Simulation summary

formula & space group & system & theory & remark & result \\
\hline
Y$_2$AlSi$_2$ & Immm, No. 71 & - & r²SCAN & - & longest distance from Si to its first shell of neighbours 2.625 Å \\
MnP-type nickel monosilicide & Pnma, No. 62 & -1% biaxial strain in the (100) plane & r²SCAN & - & longest distance from Si to its first shell of neighbours 2.633 Å; strain normal to the (100) plane 0.788 % \\
C54 titanium disilicide & Fddd, No. 70 & -2.4% uniaxial strain along [100] & r²SCAN & - & longest distance from Si to its first shell of neighbours 2.785 Å; mean transverse strain 0.318 % \\
SiSn & Imm2, No. 44 & at 4 GPa & r²SCAN & - & longest distance from Si to its first shell of neighbours 2.582 Å; change in volume -5.849 % \\
Si & C2/m & at 2 GPa & r²SCAN & - & longest distance from Si to its first shell of neighbours 2.396 Å; change in volume -2.141 % \\
Cu2CdSiS2Te2 & C2 & +1% uniaxial strain along [001] & HSE06 & - & longest distance from Si to its first shell of neighbours 2.164 Å; mean transverse strain -0.374 % \\
copper metasilicate & Pmma, No. 51 & -1.5% uniaxial strain along [010] & r2SCAN+D3(BJ) & not the ground state & longest distance from Si to its first shell of neighbours 1.653 Å; mean transverse strain 0.379 % \\